At the r2SCAN shifted to the HSE06 gap level, K3O4Pu in Cmmm, orthorhombic shows an optical absorption edge at 1 μm⁻¹ (direct transitions only) of 3.46 eV, a calculated offset of the absorption onset above the band gap of 0.34 eV, an optical absorption edge at 10 μm⁻¹ (direct transitions only) of 4.75 eV, a direct contribution to the absorption coefficient at 589 nm of 0.00 per μm and a η_max of an ideal 0.5 μm thick solar cell (direct transitions only) of 0.4 %.

At the r²SCAN level, Ca2Ge4Ir3 in Cmce, orthorhombic shows an unscreened Drude plasma frequency ħω_p of 3.08 eV, a lowest bare plasma energy over all polarisations of 2.25 eV, a lowest bulk plasmon energy of 17.65 eV, a total solar absorptance of an opaque surface of 44 %, a light transmittance τv of a 10 nm layer of 29 % and a spectral width of the hyperbolic regime of 0.00 eV.

At the r²SCAN level, HfRh2Sc3 in Pmc21, orthorhombic shows a Drude plasma energy ħΩ_p of 2.10 eV, a Fermi velocity vF (rms) of 2.02 ×10⁵ m/s, a product of resistivity and mean free path of 24.1 ×10⁻¹⁶ Ω m², a lowest plasma frequency ωp of 1.42 eV, a maximum Drude plasma frequency of 2.76 eV and a resistivity × MFP along the best axis of 14.3 ×10⁻¹⁶ Ω m².

According to r2SCAN+rVV10, YMnTe3 in P21/m has a relative change in magnetic moment per unit volumetric strain, (dM/M)/(dV/V) of 0.49 and a bulk modulus B of 50.6 GPa.